DFT results

Compound	Case	Theory	Calculated maximum bandgap in the neighbourhood of the Fermi energy [eV]	Calculated electronic gap between occupied and empty levels [eV]
Mo3S2Se4	neutral S vacancy (site 1 of 2) in a sheet, 27-atom cell	HSE	1.292	1.292